DFT results

Within vdW-DF2, PDMAT on a bare Ti(0001) slab (coverage 0.84 per nm², intact) (remark: partly dissociated, with a bond stretched by over 18%; at best metastable, as a reacted form is lower in r2SCAN+rVV10) is found to have a minimum Ta-Ti distance between adsorbate Ta and surface Ti of 3.10 Å.